Computed values

formula & symmetry & system & method & volume per atom [Å3/atom] \\
\hline
orthorhombic AlIn$_{3}$P$_{3}$As & Pmmm & - & PBE & 20.8 \\
trigonal TaGeC$_{2}$ & P3m1 & - & r2SCAN & 13.0 \\
monoclinic GeSi$_{2}$O$_{6}$ & C2 & (100) in-plane biaxial strain of +1.6% & PBEsol & 13.4 \\
hexagonal Zn$_{3}$Ni$_{4}$La$_{2}$Ge$_{3}$ & P6/mmm & - & SevenNet-0 (machine-learned potential) & 17.0 \\